{"compound": "amorphous SiO2 with 4.1 OH per nm²", "system": "reaction Mo(MeCp)(CO)2(NO) → Mo(MeCp)(CO)(NO)* + CO (Mo(MeCp)(CO)2(NO) = dicarbonyl(methylcyclopentadienyl)(nitrosyl)molybdenum) at a full inhibitor layer of acetic acid (bound by AcOH + OH* → C2H3O2* + H2O; 3.4 per nm²), 1.45 nm² cell, gas at 10 Pa", "method": "transition-state theory on optB88-vdW//r2SCAN+rVV10", "remark": "not checked against measurements; an unconfirmed saddle; one patch of a glass that a learned potential made; the slab has a lower form; with estimated vibrations", "log10 of the rate constant from the adsorbed state in s⁻¹ at 250 °C": -6.4}